Simulation summary

At the transition-state theory on r²SCAN+rVV10 level, the etch step (*O)2Si(CH3)2 + HF(g) + NH3(g) → (*O)SiF(CH3)2 + *OH + NH3(g) (HF breaking the Si-O back bond, with NH3 as the proton's relay) on amorphous SiO2 with 4.1 Si-CH3 per nm² (at the Si that starts bonded to O at 1.64, O at 1.65, C at 1.84 and C at 1.85 Å, whose 1.64 Å bond breaks, 1.45 nm² cell) (remark: this method missed its lab check on barriers; may include the release of crowding strain; one patch of a glass that a learned potential made; one site of one small amorphous model) shows a log₁₀ of the surface reaction rate constant k (s⁻¹) from the adsorbed state at 25 °C of -3.6, a log₁₀ of the surface reaction rate constant k (s⁻¹) from the adsorbed state at 250 °C of 2.6 and a log₁₀ of the surface reaction rate constant k (s⁻¹) from the adsorbed state at 600 °C of 5.8.